Simulation summary

Calculations on the band of the O-H stretch of OH bonded to Al and Hf (the lower in wavenumber of 2 such; one mode per cell) at the reacting site after the step O-H* + HfCl4 → O-HfCl3* + HCl on α-Al₂O₃(1-102) (hydroxylated, terminal OH: 4.1 nm⁻², bridging OH: 4.1 nm⁻²) (cell area 1.2 nm²) with PBEsol (remark: not checked against measurements; the product may have lower forms) yield an out-of-plane IR intensity per cell of 0.4 km/mol.
Calculations on vacancy-mediated migration of Pt in copper dialuminide (CuAl₂) (I4/mcm) (starting from Pt_Al + V_Al, lowest-energy pair with Pt moved to the Cu site) with RPBE on r2SCAN geometries (remark: the same calculation in r2SCAN missed its lab check) yield an activation energy of diffusion at a fixed vacancy concentration of 0.46 eV.
With PW6B95-D3(BJ)//ωB97X-D3(BJ), we obtain for the reactant complex of the gas-phase protolysis ScBrF2 + HF → ScF3 + HBr (singlet) (remark: not checked against measurements) a H(298 K) − ΣH(free reactants, 298 K) of -76.1 kJ mol⁻¹.
With rev-vdW-DF2, we obtain for an ordered monolayer of the phosphonic acid C18H39O3P (R-PO(OH)2 → RPO3H* + ½ H2, R = octadecyl) on adsorbate-free Rh(111) surface (3.22 molecules/nm², 1 per cell) a number of gauche defects in the chains of 0 per cell, a mean molecule–substrate bond count of 2 per molecule and a mean d(O_mol–Rh_surf) of 2.13 Å.
With r2SCAN, we obtain for vacancy-mediated migration of Na in niobium carbide (NbC) (Fm-3m) (on the Nb sublattice, in a pair with one Nb vacancy) a Bader charge on Na in the most stable configuration of 0.80 e, a Na magnetic moment in the lowest-energy configuration of 0 μ_B, a ground-state relaxation volume of -1.5 Å3 and a d_min(Na-C) in the lowest-energy configuration of 2.32 Å.
Calculations on the reaction SiH4(g) → SiH3* + H* (dissociative adsorption) at the two atoms of one dimer (bare Ge and bare Ge) on Si (001) (clean, 2x1, top 3 layers Ge) (2.36 nm² surface cell) with HSE06-D3(BJ)//r2SCAN+rVV10 (remark: not checked against measurements) yield an E_ads before reaction (negative = bound) of -0.53 eV and an E(product) − E(separated reactants) of -1.58 eV.
With rev-vdW-DF2//r2SCAN+rVV10, we obtain for the reaction O-H* + O-SnMe(NMe2)2* → (O)2SnMe(NMe2)* + HNMe2 (later ligand exchange; following O-H* + SnMe(NMe2)3 → O-SnMe(NMe2)2* + HNMe2; the grafted Sn is bonded to one O of the surface) on amorphous SiO₂ with 4.1 × 10¹⁴ OH groups/cm² (1.45 nm² supercell) (remark: not checked against measurements; one patch of a glass that a learned potential made) a reaction energy to the separated products of 0.62 eV, a reaction energy to separated products at the most favourable site found of 0.47 eV, a reaction energy to the bound products, pre-desorption of -0.34 eV and a volatile by-product desorption energy of 0.96 eV.
With DD-PBE0 on HSE06 geometries, we obtain for Cd on the Ge site in rutile germanium dioxide (P4₂/mnm) (charge -1, spin 1/2, about D2h symmetry, nucleus: Ge with 6 O at 1.87 to 1.91 Å, 5.76 Å from the atom with the most spin, mean of 2 alike) a site spin magnetisation (Voronoi-cell integration) of 0.000 electrons.
With RPBE//r2SCAN+rVV10, we obtain for the etch step (*Ge)(*GeH)GeBr2 + Br2(g) → (*Ge)GeBr3 + *GeHBr (Br2 breaking the Ge-Ge chain bond; once the site has reacted with 1 HBr) on Ge(110):H with one H per top Ge (1.36 nm² surface cell) (remark: not checked against measurements; other bonds change too) an energy of the product relative to the separated reactants of -1.52 eV.
With PBEsol, we obtain for titanium disilicide (TiSi₂) (P6₂22) (C40 structure, (11-21)[-12-1-3] shear, all other stress components relaxed) (remark: not checked against measurements) an engineering shear strain γ at the ideal shear strength of 26.8 %.
Calculations on the 1st intermediate of Si-O cleavage by aq. OH⁻ (SiF₃-OSiH₃, cluster model for SiO₂) (2 further explicit waters, etchant at 1 mol/L, associative path; at this point: adduct) with B3LYP-D4/C-PCM yield a Si–O distance to the leaving group of 1.669 Å.
With DD-r2SCAN, we obtain for Si on Al's site next to a vacancy of Al in wurtzite AlN (P63mc) (net spin 2 μB at charge +2 and 3 μB at charge +1, in a metastable form at charge +2) (remark: may be a broken-symmetry spin state; the spin is unsure; the pair isn't bound at some charges) a mass-weighted atomic displacement between the relaxed +2 and +1 charge states of 1.25 amu^½ Å and a max. atomic displacement, +2/+1 of 0.13 Å.
Calculations on the reaction NH2(g) + H* → NH3(g) (abstraction by a radical) at a surface N adatom on H-covered GaN(0001)-2×2 with N adatoms (1.05 nm² cell) with RPBE//r2SCAN+rVV10 (remark: r2SCAN+rVV10 missed its lab check on barriers; the products lie above the transition state; the saddle covers only part of the step; the saddle may be that of another motion) yield an energy barrier measured from the start of the path of 0.27 eV and an apparent barrier referenced to separated reactants of -0.33 eV.
With HSE06, we obtain for Tc on Sn's site in rutile SnO2 (P42/mnm) (charge 0, spin 3/2, about D2h symmetry, nucleus: Sn with 6 O at 2.06 to 2.07 Å, 3.19 Å from the atom with the most spin, mean of 2 alike) (remark: the isotropic part lacks core polarization) an isotropic ¹¹⁹Sn hyperfine coupling constant A_iso of -179 MHz and a ¹¹⁹Sn dipolar hyperfine coupling T (A∥ = a_iso + 2T) of -3.99 MHz.
Calculations on an O atom (bonded to 2 Ga and 2 Zn; 3.49 Å from the defect) at interstitial H (charge -1; as a hydroxyl; nearest metals Zn at 2.5 Å, Zn at 2.6 Å, Zn at 2.6 Å, Ga at 2.7 Å and In at 2.7 Å) in amorphous In-Ga-Zn oxide (In:Ga:Zn = 2:1:3) with r2SCAN (remark: not checked against measurements; a learned potential made the glass; it may ionize in a larger cell; metals trap two of the electrons, and in HSE06 such forms are almost never as stable as charge +1; without the cell's charged background, about 0.2 eV higher per unit of positive charge; with the core hole its sign may differ) yield an initial-state O 1s binding energy relative to the average for oxygen in the defect-free film of 0.13 eV and an initial-state O 1s core-level shift (CLS) from the same atom's binding energy in the pristine structure of 0.09 eV.
With r2SCAN with HSE06 band edges, we obtain for interstitial Al in HfO2 (Pca21) (remark: a lower state may be missing; the host's gap may be too narrow) a charge-state transition level (+3/+1) referenced to the VBM of 4.58 eV and a charge-state transition level (+3/+1) under the CBM of 1.50 eV.